{"compound": "bare α-quartz SiO2(0001), closed by siloxane bridges", "system": "etch step (*O)3SiF + HF(g) → (*O)2SiF2 + *OH (HF breaking the Si-O back bond; once the site has reacted with 1 HF), 1.44 nm² cell", "method": "r2SCAN+rVV10", "remark": "charges from the smooth valence density", "Bader charge of the reacting Si atom at the transition state [e]": 3.28, "Bader charge of the reacting O atom at the transition state [e]": -1.56, "Bader charge of the reacting F atom at the transition state [e]": -0.79, "Bader charge of the reacting H atom at the transition state [e]": 0.70}